Calculated properties

We ran PW91 on a (0001)-oriented trigonal MnLi2O2 surface (P-3m1) (t_film = 20.9 Å) and found that its net magnetic moment μ is 1.0 μB/atom. We ran PBE on a (11-20)-oriented rhombohedral Mn3Cd2Te5 surface (R3m) (t_film = 9.0 Å) (remark: not the ground state) and found that its net magnetic moment μ is 1.5 μB/atom. When a (010) film of CrAs (about 7 Å thick) is calculated with PBE, the net magnetic moment μ is 1.4 μB/atom. When orthorhombic VZrTi2O8 (C222) is calculated with PBE, the net magnetic moment μ is 0.1 μB/atom. When the (110) surface of Heusler FeCo2In (Fm-3m) (6.2 Å film) is calculated with PW91, the net magnetic moment μ is 1.4 μB/atom. We ran HSE06 on brucite-type H2MnO2 (remark: not the ground state) and found that its net magnetic moment μ is 1.0 μB/atom. When a (110)-oriented tetragonal Al2NiCo surface (P4/mmm) (t_film = 6.1 Å) is calculated with LDA, the net magnetic moment μ is 0.0 μB/atom. We ran PBEsol on a (110)-oriented tetragonal AlNiCoFe surface (P4mm) (t_film = 6.1 Å) and found that its net magnetic moment μ is 1.1 μB/atom. We ran r2SCAN+rVV10 on a (11-20)-oriented hexagonal Co3Ge2 surface (P-6m2) (t_film = 7.9 Å) and found that its net magnetic moment μ is 0.8 μB/atom. We ran PBE on tetragonal MnTiBa2Sb4 (I-4m2) (remark: doubtful) and found that its net magnetic moment μ is 0.4 μB/atom. When a (100)-oriented slab of GaMnNi2 (thickness ≈ 8 Å, indexed as {110} in the underlying tetragonal cell, W substituted for the outermost Mn) is calculated with r²SCAN, the net magnetic moment μ is 0.4 μB/atom. We ran PBE on a 2D form of CrVBr3Cl3 and found that its net magnetic moment μ is 0.6 μB/atom.